Computed values

With HSE06, we obtain for the Ca4Ir (001) surface (space group I41/amd) (4.0 Å slab) a computed band gap of 0.0 eV. Calculations on the SiGe (001) surface (space group P4122) (6.9 Å thick hydrogen-passivated film) with HSE06 yield a computed band gap of 2.5 eV. As measured, Si0.5Ge0.5 (alloy, amorphous) has an optical gap of 1.43 eV (film, hydrogenated a-Si,Ge:H, about 50 at.% Ge, magnetron sputtered, Tauc plot). With HSE06, we obtain for the Zr6N2O (001) surface (space group Pnnm) (9.7 Å slab) a computed band gap of 0.0 eV. Calculations on the Ta3Mo (010) surface (space group P21/m) (4.6 Å slab) with PBEsol yield a computed band gap of 0.0 eV.